DFT results

We ran PET-OMAD-S (machine-learned potential) on Mg4La2IrRh (Amm2) and found that its volume is 22.4 Å^3/atom.
When Al1 V3 Zn3 (#176) is calculated with PET-OMAD-S (machine-learned potential), the G_Hill is 46.90 GPa, the E_Hill is 126.1 GPa, the C11 is 219.2 GPa, the C12 is 133.9 GPa, the C13 is 75.40 GPa and the C33 is 217.9 GPa.
When a niobium dopant on a platinum site (Nb_Pt) in Cu3Au-type MnPt₃ (1 out of 24) is calculated with r2SCAN+rVV10 (remark: doubtful), the cell spin magnetic moment is 35.66 μB.
We ran DFT (r2SCAN) on a platinum dopant on a tin site (Pt_Sn) in Cu3 Sn1 (#194) (1 out of 6) (remark: doubtful) and found that its ΔE_sub is -0.44 eV.
When Bi substituting for Mg in Mg2CdZn2Te5 (I-4m2) (1 in 6) is calculated with DFT (r2SCAN), the unit-cell parameter a is 4.472 angstrom, the unit-cell parameter c is 32.62 angstrom and the atomic volume change ΔΩ/Ω_0 is 2.184 %.
When Fe5Co4 (I4/mmm) is calculated with DFT (r2SCAN), the volume is 11.4 Å^3/atom.
We ran DFT (PBEsol) on a copper dopant on a ruthenium site (Cu_Ru) (site 2 of 3) in Al7 Rh2 Ru5 (#10) (1 out of 10) and found that its average DOS within approximately ±0.4 eV of the Fermi level is 0.528 states/eV per atom.
We ran AM05 on a neutral Au-on-Sb antisite (site 3 of 3) in Au5Sb3 (Pmm2) (32-atom cell) (remark: doubtful) and found that its average DOS within approximately ±0.4 eV of the Fermi level is 0.350 states/eV per atom.
When neutral silicon on the germanium site (Si_Ge) in Ge1 Si7 (#51) (32-atom supercell) is calculated with GFN1-xTB (tight binding), the computed largest E_g near the Fermi energy is 0.465 eV and the computed E_LUMO − E_HOMO is 0.465 eV.
When neutral interstitial hydrogen (Hᵢ) in Co8 V1 (#139) (supercell of 27 atoms, under vanadium-rich conditions) is calculated with DFT (PBEsol) (remark: doubtful), the formation energy is -0.04 eV.
We ran HSE06+D3 on Sb substituting for P in PNF2 (Cmc21) (1 in 8) (remark: doubtful: two programs disagree under rVV10) and found that its unit-cell parameter a is 8.629 angstrom and its cell length b is 5.381 angstrom.
We ran DFT (PBEsol) on a zinc dopant on an aluminum site (Zn_Al) in Al2 C1 O1 Sc6 (#225) (1 out of 8) and found that its ΔE_sub is 0.45 eV.
When a neutral Pt vacancy (site 2 of 2) in Ti2Pt2SSe7 (P3m1) (36-atom cell) is calculated with optB88-vdW (remark: doubtful: the average over energy may be far from the value at the Fermi level itself, and can even change the other way), the average DOS within approximately ±0.4 eV of the Fermi level is 0.412 states/eV per atom.
We ran DD-r2SCANH on B5SbAs4 (R3m) and found that its computed largest E_g near the Fermi energy is 1.294 eV and its computed E_LUMO − E_HOMO is 1.294 eV.
We ran DFT (r2SCAN) on Co1 Cr1 Nb2 (#123) and found that its computed E_g is 0.00 eV.
When the (100) surface of H2V2O5 (C2/m) (11.9 Å film) is calculated with hybrid DFT (HSE06), the largest atomic spin magnetic moment is 0.985 μB.
When a phosphorus dopant on a selenium site (P_Se) in S4 Se2 Zr3 (#164) (1 out of 14) is calculated with HSE06+D3(BJ) (remark: doubtful: the k-mesh, or the interpolation on it, may be too coarse), the computed largest E_g near the Fermi energy is 1.117 eV.
We ran vdW-DF2 on neutral interstitial hydrogen (Hᵢ) in Ag1 Mg4 Pt2 (#166) (supercell size: 28 atoms, reference: pure elements) (remark: doubtful: it includes the strain energy of another functional's geometry) and found that its formation energy is 0.27 eV.
We ran DFT (r2SCAN) on the (0 0 1) surface plane of Ni1 Pd2 (#71) (12.2 Å slab) and found that its E_vac − E_F is 4.48 eV.
We ran BEEF-vdW on neutral ruthenium on the niobium site (Ru_Nb) in Mo1 Nb2 Ru9 (#123) (48-atom supercell) and found that its average DOS within approximately ±0.4 eV of the Fermi level is 1.063 states/eV per atom.
We ran AM05 on a silver dopant on a nickel site (Ag_Ni) (site 2 of 3) in Ba6 Ni5 O15 (#155) (1 out of 5) (remark: doubtful: it includes the strain energy of another functional's geometry) and found that its ΔE_sub is 3.31 eV.
When Ca1 Mg1 Sr14 (#123) is calculated with DFT (PBEsol), the average DOS within approximately ±0.4 eV of the Fermi level is 1.310 states/eV per atom.
We ran DFT (PBEsol) on a sulfur dopant on a bromine site (S_Br) in As3 Br1 O6 Pb2 (#11) (1 out of 4) and found that its cell spin magnetic moment is 1 μB and its largest atomic spin magnetic moment is 0.448 μB.
We ran hybrid DFT (HSE06) on a neutral C interstitial in CaPtSn (P31m) (27-atom cell, from the pure elements) (remark: doubtful: it includes the strain energy of another functional's geometry) and found that its formation energy is 2.83 eV.